Simulation summary

| compound | symmetry | system | method | remark | result |
|---|---|---|---|---|---|
| InGaZnO4 (amorphous, low density, 5.53 g/cm³) | - | Zn atom (neighbours O at 1.88 and 1.98 Å; H at 1.60 Å; nearest metal In at 2.74 Å; 1.6 Å from the defect) at an O vacancy holding one H (charge 0; as H on metal; the missing O was bonded to 2 In, 1 Ga and 1 Zn; nearest metals Zn at 1.6 Å, In at 2.1 Å, In at 2.7 Å, Ga at 3.2 Å and Zn at 3.5 Å) | HSE06 on r2SCAN geometries | a learned potential made the glass; this form is never the stable one in HSE06 | s-projected atomic spin population (PAW sphere) -0.011 electrons; l = 1 projected spin population in the atom's PAW augmentation sphere 0.022 electrons; atomic d spin population ρd within the PAW radius 0.042 electrons |
| amorphous SiO2 with 4.1 OH per nm² | - | reaction O-H* + Ru(dmbd)(CO)3 → O-Ru(CO)3(dmbd·H)* (Ru(dmbd)(CO)3 = tricarbonyl(2,3-dimethylbutadiene)ruthenium) at a full inhibitor layer of butylphosphonic acid (bound by BuPO3H2 + OH* → PC4H10O3* + H2O; 3.4 per nm²), 1.45 nm² cell, gas at 10 Pa | transition-state theory on ωB97M-V//r2SCAN+rVV10 | not checked against measurements; from a constrained structure, not a true saddle; one patch of a glass that a learned potential made; the slab has a lower form; with estimated vibrations | base-10 logarithm of the unimolecular rate constant from the adsorbed state in s⁻¹ at 250 °C -34.7 |
| zinc-blende BN | - | diffusion of the In_B-V_B complex, path: the lowest for long-range travel, charge -3 | r2SCAN | a rival form or path lies close; not checked against measurements | migration volume (positive if pressure raises the barrier) 0.4 Å^3; dE_m/dε for in-plane biaxial strain, (001) plane (ε > 0 in tension, min. over orientations) -142 meV/%; strain derivative of the migration barrier for biaxial strain in the (001) plane (tensile positive), maximum over orientations 186 meV/%; min. dE_m/dε over orientations (uniaxial stress ∥ [110], tensile ε > 0) -123 meV/%; max. dE_m/dε over orientations (uniaxial stress ∥ [110], tensile ε > 0) 127 meV/% |
| amorphous Si3N4 surface with 4.3 NH2 nm⁻² and 4.3 NH nm⁻² | - | reaction [C5H7O2]* + Mo(CO)6 → [C5H7O2]Mo(CO)5* + CO at a full inhibitor layer of acetylacetone (enol) (bound by Hacac + NH2* → C5H7O2* + NH3; 3.4 per nm²), less one molecule per cell,, simulation cell cross-section 1.16 nm² | HSE06-D3(BJ)//r2SCAN+rVV10 | not checked against measurements; its edge-sharing tetrahedra may be unusually reactive; one patch of a glass that a learned potential made; the slab has a lower form | reaction energy to the adsorbed products, relative to the separated reactants -0.01 eV; overall energy change of reaction from isolated reactants to isolated products 0.16 eV |
| gaseous CH2ClBr | - | name: bromochloromethane | r2SCAN-D4//ωB97X-D3(BJ) | - | ionization energy (adiabatic) 10.27 eV |
| aqueous cleavage of the Si-O bond of SiF-O at a corner of the cage Si4O6, whose other corners bear H (a cluster model of SiO2) by HF | - | with 3 extra explicit water molecules and 1 M etchant, via an associative route other than the lowest route identified | LC-ωPBE-D3(BJ)/SMD//B3LYP-D4 | this method missed its lab check; rough, as a constrained structure stands in for a saddle | effective activation Gibbs energy at 25 °C (maximum rise above the lowest preceding minimum, reactants included) 41.7 kJ/mol |
| amorphous In-Ga-Zn oxide (In:Ga:Zn = 2:1:1) | - | Ga atom (bonded to 4 O at 1.82 to 1.87 Å), defect-free, quenched sample 4 | r2SCAN with semicore states | such values missed their lab check; a learned potential made the glass | ⁷¹Ga C_Q 11.0 MHz |
| bare, distorted (100) surface of cubic TaN | - | Si atom (bonded to 2 C and 2 N, and to N of the surface) of intact adsorbed SiMe2(NMe2)2, θ = 0.65 nm⁻² | PBEsol ΔSCF on r2SCAN+rVV10 geometries | not checked against measurements; the thin slab distorts; the surface is metastable, as it has a lower form; partly dissociated, with a bond stretched by over 18%; the slab is probably too thin, so it may be 0.4 eV off | core-level Si 2p3/2 binding-energy shift (relative to Si bonded to 2 N and 2 C in gaseous SiMe2(NMe2)2, after adding the adsorbate-free surface's work function) -0.78 eV |
| hydrogenated amorphous SiC with 42 atomic percent hydrogen (simulated as Si40C44H60) | - | reaction Si-Si + H2 → Si-H + H-Si of one molecule with one Si-Si bond, at one 2.49 Å bond picked for a low product, with the attacked Si bonded to 3 C and 1 Si, and the leaving Si to 1 H, 2 C and 1 Si at angles of 96°, 107° and 119° to the bond | r2SCAN on r2SCAN+rVV10 geometries | the same calculation in r2SCAN+rVV10 missed its lab check on reaction energies; the glass is a bond-switching model | energy of the product minus that of the free molecule plus the empty glass -0.74 eV |
| gaseous Si(SiH3) | - | name: (silyl)silicon | PBE0-D3(BJ)//ωB97X-D3(BJ) | not checked against measurements | VIE 7.88 eV; EA_vert 1.70 eV; adiabatic EA 1.84 eV; anion VDE 1.92 eV |
| gaseous N,N'-di-tert-butylacetamidine (HtBu-amd) | - | N atom (bonded to 2 C), isolated molecule | r2SCAN+rVV10 | - | shortest N–C bond 1.28 Å; N-C bond length (max) 1.46 Å |
| Si | - | substitutional Ba dopant (BaSi) | HSE06 | not converged with the cell's size | zero-phonon line for electron capture in charge state +1 0.69 eV |
| ZrRhGe | Pnma | r2SCAN structure, axes b < a < c | r2SCAN + spin-orbit coupling | - | resistivity–mean free path product for transport along a, constant-λ approximation 23.6 ×10⁻¹⁶ Ω m²; product of bulk resistivity and electron mean free path for current along b, with constant mean free path 15.6 ×10⁻¹⁶ Ω m²; resistivity–mean free path product for transport along c, constant-λ approximation 15.1 ×10⁻¹⁶ Ω m²; constant-mean-free-path ρλ (harmonic mean over the three principal axes) 17.4 ×10⁻¹⁶ Ω m² |
| monoclinic HfO2 | - | vacancy–F complex (VO–FO), charge -2, spin 1/2, on the O site with 4 Hf at a mean 2.20 Å and the O site with 3 Hf at a mean 2.08 Å, about C1 symmetry, nucleus: O with 4 Hf at 2.10 to 2.26 Å, 2.2 Å from the atom with the most spin | r2SCAN on HSE06 geometries | - | ¹⁷O quadrupole coupling constant -0.94 MHz; local spin population from Voronoi analysis 0.046 electrons |
| ordered Hf0.5Zr0.5O2 | Pc, No. 7 | Sb-on-Hf substitution (SbHf), polar orthorhombic phase, Hf and Zr in alternate (001) planes, charge +1, atom: Zr with 7 O at 2.02 to 2.32 Å, 3.5 Å from the defect | r2SCAN | - | QTAIM atomic charge of Zr in the ground state 2.68 e; defect-induced change in the Bader charge on zirconium 0.01 e |
| reaction Cu(hfac)(vtms)* → Cu(vtms)* + hfac* on Al-terminated θ-CuAl2(001) | - | hfac: hexafluoroacetylacetonate, vtms: vinyltrimethylsilane, SiC5H12 | harmonic transition-state theory on rev-vdW-DF2 | this method missed its lab check on barriers; the surface itself rearranges; the barrier may be too low, as DFT didn't follow the whole path; it probably has a faster way to split | log10 of the backward rate constant in site⁻¹ s⁻¹ at 300 °C and unit coverages 2.4 |